DFT results

AlB2-type YB2 in P6/mmm, -2% biaxial strain in the (0001) plane
functional: PBE
remark: doubtful
ΔE vs. the undeformed cell: 12.03 meV/atom

rhombohedral strontium calcium fluoride SrCaF4 in R-3m
functional: PET-MAD-S 1.6 (machine-learned potential)
remark: without LO-TO splitting
top zone-centre optical mode: 321 cm^-1

CaCoO2 in P4/mmm
functional: PBE
V/N: 11.8 Å^3/atom

MgFeO3 in R-3, +1.5% biaxial strain in the (0001) plane
functional: PBE
V/N: 9.9 Å^3/atom

ScInN2 in P3m1
functional: LDA
remark: doubtful
direction-averaged hole mass m_h (harmonic mean): 0.647 m_e

HfZrTiSe6, sheet
functional: LDA
VBM depth below vacuum: 5.62 eV

monoclinic SnHfTe3S in Pm
functional: r²SCAN+D3(BJ)
remark: doubtful
density of states within about 0.2 eV of the Fermi energy: 0.191 states/eV per atom

monoclinic Ag5CuSn2 intermetallic in Pm
functional: PBE
V/N: 18.9 Å^3/atom